Calculated properties

[HSE06 hybrid DFT] Fe₇Co₂Al₃ (space group Cm, monoclinic) (remark: doubtful: it includes the strain energy of another functional's geometry): energy relative to the Immm ordering with 67% unlike pairs = -22.86 meV per atom